First-principles data

AsGaO6Zn2 in C2/c
functional: DFT-r2SCAN
Pugh's ductility index (B/G): 2.73
longitudinal sound velocity vL: 6.67 km s⁻¹
vt: 3.31 km s⁻¹
mean sound velocity vm: 3.71 km s⁻¹
characteristic Debye temperature Θ: 505 K
minimum lattice thermal conductivity: 1.5 W/m-K

Sr2ScTaO6 in P21/c
functional: DFT-r2SCAN
average QTAIM charge of Sr: 1.63 e
average QTAIM charge of Sc: 2.10 e
average QTAIM charge of Ta: 2.99 e
average QTAIM charge of O: -1.39 e